Simulation summary

At the HSE06 level, a neutral Sn vacancy (4-fold site) in Ba2ScPd4Sn3 (P-4m2) (30-atom cell) shows a D(E) averaged from about 0.4 eV below to about 0.4 eV above EF of 0.507 states/eV per atom.
According to TM, a neutral In-on-Al antisite in ScInAl (P-6m2) (36-atom cell) has a D(E) averaged from about 0.4 eV below to about 0.4 eV above EF of 0.438 states/eV per atom.
According to LDA, hexagonal YNi2Al3 (P6/mmm) has a D(E) averaged from about 0.4 eV below to about 0.4 eV above EF of 0.467 states/eV per atom.
According to r²SCAN+rVV10+SOC, Sn_Al (9-fold site) in trigonal La3NiAl5 (P31m) (site fraction 1/15) has a D(E) averaged from about 0.4 eV below to about 0.4 eV above EF of 0.588 states/eV per atom.